Q: What does GGA-PBEsol give for orthorhombic intermetallic Ti3Rh (Cmcm) (remark: without LO-TO splitting)?
A: The top optical phonon is 309 cm-1.

Task: estimate the GGA-PBEsol result for monoclinic intermetallic ZrPd6Au2 (C2/m) (remark: without LO-TO splitting).
Answer: top optical phonon 195 cm-1

Task: estimate the EAM (force field) result for Pt5PdCu6 (P2/m) (remark: without LO-TO splitting).
Answer: top optical phonon 246 cm-1

Task: estimate the GGA-PBEsol result for CaPtAl (Pbcm) (remark: without LO-TO splitting).
Answer: top optical phonon 368 cm-1

Q: What does SevenNet-0 (machine-learned potential) give for cubic intermetallic VIrCoAl (F-43m) (remark: without LO-TO splitting)?
A: The top optical phonon is 258 cm-1.

Q: What does GGA-PBEsol give for Au2Ga2Sb (P63/mmc) (remark: without LO-TO splitting)?
A: The top optical phonon is 166 cm-1.

Task: estimate the GGA-PBEsol result for monoclinic lanthanum scandium indium oxide (La2ScInO6) (P21/c) (remark: without LO-TO splitting).
Answer: top optical phonon 628 cm-1

Q: What does MACE-MPA-0 (machine-learned potential) give for trigonal tantalum molybdenum arsenide (TaMoAs2) (P-3m1) (remark: without LO-TO splitting)?
A: The top optical phonon is 250 cm-1.

Task: estimate the GGA-PBEsol result for YAgOSe (R-3m) (remark: without LO-TO splitting).
Answer: top optical phonon 475 cm-1

Task: estimate the r²SCAN result for hexagonal intermetallic GdNiAl (P-62m) (remark: without LO-TO splitting).
Answer: top optical phonon 308 cm-1

Task: estimate the r²SCAN result for trigonal intermetallic Fe7Co2 (P-3m1) (remark: without LO-TO splitting).
Answer: top optical phonon 310 cm-1

Task: estimate the GGA-PBEsol result for orthorhombic intermetallic Pd8AuSn2 (Immm) (remark: without LO-TO splitting).
Answer: top optical phonon 209 cm-1

Task: estimate the MACE-MPA-0 (machine-learned potential) result for rhombohedral intermetallic NiAgCu2 (R3m) (remark: without LO-TO splitting).
Answer: top optical phonon 251 cm-1

Task: estimate the SevenNet-l3i5 (machine-learned potential) result for orthorhombic magnesium zinc oxide (MgZn4O5) (Immm) (remark: without LO-TO splitting).
Answer: top optical phonon 501 cm-1

Task: estimate the EAM (force field) result for trigonal intermetallic CoNi2Cu2 (P-3m1) (remark: without LO-TO splitting).
Answer: top optical phonon 297 cm-1

Task: estimate the GGA-PBEsol result for HfNb2Mo (P4/mmm) (remark: without LO-TO splitting).
Answer: top optical phonon 230 cm-1

Task: estimate the GGA-PBEsol result for tetragonal Fe2Y3B2N3 (I4/mmm) (remark: without LO-TO splitting).
Answer: top optical phonon 969 cm-1

Q: What does r²SCAN+D3(BJ) give for rhombohedral hafnium titanium tin sulfide (HfTiSnS6) (R3) (remark: without LO-TO splitting)?
A: The top optical phonon is 343 cm-1.

Q: What does PET-MAD-S 1.6 (machine-learned potential) give for orthorhombic zirconium tungsten silicide (ZrWSi) (Pnma) (remark: without LO-TO splitting)?
A: The top optical phonon is 385 cm-1.

Q: What does GGA-PBEsol give for tetragonal Zr4HfC4N (I4/mmm) (remark: without LO-TO splitting)?
A: The top optical phonon is 590 cm-1.

Q: What does GGA-PBEsol give for monoclinic Sn3Te2S2 (C2/m) (remark: without LO-TO splitting)?
A: The top optical phonon is 242 cm-1.

Task: estimate the GGA-PBEsol result for tetragonal calcium nickel silicide (CaNi4Si2) (I4/mcm) (remark: without LO-TO splitting).
Answer: top optical phonon 349 cm-1

Q: What does SOGGA give for tetragonal intermetallic ZrPd3 (I4/mmm) (remark: without LO-TO splitting)?
A: The top optical phonon is 192 cm-1.

Q: What does GGA-PBEsol give for rhombohedral tin bismuth phosphide (Sn4Bi2P) (R-3m) (remark: without LO-TO splitting)?
A: The top optical phonon is 186 cm-1.

Task: estimate the GGA-PBEsol result for monoclinic ruthenium bismuth antimonide (RuBiSb) (P21/c) (remark: without LO-TO splitting).
Answer: top optical phonon 234 cm-1

Task: estimate the GGA-PBEsol result for MnFe5Ni4 (P4mm) (remark: without LO-TO splitting).
Answer: top optical phonon 325 cm-1

Task: estimate the PET-MAD-S 1.6 (machine-learned potential) result for hexagonal palladium tin silicide (Pd6Sn2Si) (P-62m) (remark: without LO-TO splitting).
Answer: top optical phonon 356 cm-1

Q: What does SevenNet-0 (machine-learned potential) give for monoclinic intermetallic Au2Ag8In (C2/m) (remark: without LO-TO splitting)?
A: The top optical phonon is 125 cm-1.

Task: estimate the PET-MAD-S 1.6 (machine-learned potential) result for rhombohedral magnesium scandium sulfide (MgScS2) (R-3m) (remark: without LO-TO splitting).
Answer: top optical phonon 318 cm-1

Q: What does GGA-PBEsol give for trigonal vanadium molybdenum gallium carbide (VMo3Ga2C2) (P3m1) (remark: without LO-TO splitting)?
A: The top optical phonon is 670 cm-1.

Task: estimate the GGA-PBEsol result for tetragonal intermetallic TiNb2Cu (P4mm) (remark: without LO-TO splitting).
Answer: top optical phonon 266 cm-1

Q: What does PET-OMat-S (machine-learned potential) give for Ag2Cr2SiS6 (C2/m) (remark: not the ground state; without LO-TO splitting)?
A: The top optical phonon is 418 cm-1.